- HfN (100) [Fm-3m] contact to NaTlO2 (10-11) [R-3m]: r2SCAN+rVV10 with HSE06 band edges (remark: this method failed a lab check: a barrier's change between two metals on one substrate) φBn -0.0235 eV, φBp 1.85 eV